Simulation summary

When Heusler TiPd2In is calculated with DFT-r2SCAN, the frequency of the lowest Γ-point optical mode (negative values denote imaginary frequencies) is 88.72 cm-1.
We ran optB88-vdW on SrSnP (space group P4/nmm, tetragonal) and found that its atomic volume is 29.5 Å³ per atom.
We ran SCAN on ZrAuIn (space group F-43m, cubic) and found that its atomic volume is 22.1 Å³ per atom.
When TaVGe (space group P4/nmm, tetragonal) is calculated with DFT-HSE06, the near-Fermi-level density of states (DOS, window half-width ≈ 0.2 eV) is 0.435 states/eV per atom.
We ran DFT-r2SCAN on Ca2VO3 (space group Immm, orthorhombic) (-1.6% [010] uniaxial strain) and found that its Γ-point frequency of the computational cell's topmost phonon branch is 520.3 cm-1, its max. atomic spin moment ms is 2.332 Bohr magnetons, its energy relative to the unstrained structure is 2.812 meV/atom and its applied uniaxial stress (σ > 0 for tension) is -4.732 GPa.
We ran DFT (LDA) on Li3In (space group Fm-3m) (at 3 GPa) and found that its computed bandgap is 0.00 eV.
When PtPdS4 (space group P21/c, monoclinic) is calculated with r²SCAN+rVV10, the formation enthalpy is -0.43 eV atom⁻¹.
We ran OFR2 on anti-CdI2-type dititanium oxide (space group P-3m1, trigonal) (-2% [1-100] uniaxial strain) and found that its near-Fermi-level density of states (DOS, window half-width ≈ 0.2 eV) is 0.346 states/eV per atom, its mean Fermi velocity ⟨vF⟩ is 4.013 10⁵ m/s, its energy relative to the unstrained structure is 4.594 meV/atom and its applied uniaxial stress (σ > 0 for tension) is -5.932 GPa.